According to HSE06 + Boltzmann transport with a constant mean free path, InP3 (indium triphosphide) in R-3m (r2SCAN-relaxed structure) (remark: not checked against measurements) has a transverse Lorentz-force magnetoresistance Δρ/ρ (mean over three axes, B × MFP = 100 T nm) of 1.9 %, a transverse Lorentz-force magnetoresistance Δρ/ρ (mean over three axes, B × MFP = 1000 T nm) of 97 %, a longitudinal orbital magnetoresistance Δρ/ρ at Bℓ = 100 T nm, averaged over three axes of 0.37 % and a longitudinal orbital magnetoresistance Δρ/ρ at Bℓ = 1000 T nm, averaged over three axes of 4.0 %.